rev-vdW-DF2 gives SiH₂I₂* → SiH₂I* + I* on the Si-terminated tetragonal WSi₂(112) surface with 4.8 CH₃/nm² preadsorbed (supercell area of 1.24 nm²) (remark: not checked against measurements; the surface itself rearranges) a reaction energy with each species adsorbed separately of -0.12 eV.